{"formula": "YbOBr", "sg": "P4/nmm", "case": "sheet, 3 layers", "xc": "r²SCAN+D3(BJ)", "remark": "doubtful", "calculated band gap [eV]": 0.00}
{"formula": "rhombohedral AgCu8(10-11) slab", "sg": "#148", "case": "15.1 Å slab", "xc": "HSE06", "workfunction [eV]": 4.19}